Within DFT (r2SCAN), sulvanite-type VCu3Se4 is found to have an electronic permittivity of 7.75, a lowest optical vibration at Γ of 76 cm⁻¹, a highest vibration at Γ, with the longitudinal shift of 353 cm⁻¹ and a polar coupling factor 1/ε∞ − 1/ε0 of 0.0065. Within DFT (r2SCAN), monoclinic BiTeO3F [P2_1/c] is found to have an electronic permittivity of 4.57. monoclinic LuScW2N6 (lutetium scandium tungsten nitride) [C2/c] was studied in DFT (r2SCAN), where its electronic permittivity equals 7.12. Within DFT (r2SCAN), cubic Na3SbS4 [I-43m] is found to have an electronic permittivity of 4.37, a lowest optical vibration of 54 cm⁻¹, a highest vibration at Γ, with the longitudinal shift of 399 cm⁻¹ and a frequency of Na in step with its own copies of 129 cm⁻¹. Within DFT (r2SCAN), rhombohedral K2Pd3Te4 (potassium palladium telluride) [R-3m] is found to have an electronic permittivity of 8.18. Within DFT (r2SCAN), cubic CsAlO2 (cesium aluminum oxide) [Fd-3m] is found to have an electronic permittivity of 3.08, a lowest optical vibration at Γ of 71 cm⁻¹, a highest vibration at Γ, with the longitudinal shift of 924 cm⁻¹ and a mean frequency of the polar vibrations of 99 cm⁻¹. Within DFT (r2SCAN), Ba2Bi2O5 [P21/c] is found to have an electronic permittivity of 4.76, a lowest optical vibration at Γ of 42 cm⁻¹, a highest vibration at Γ, with the longitudinal shift of 625 cm⁻¹ and a mean frequency of the polar vibrations of 73 cm⁻¹. Within DFT (r2SCAN), orthorhombic AuPO3 [C222_1] is found to have an electronic permittivity of 3.32.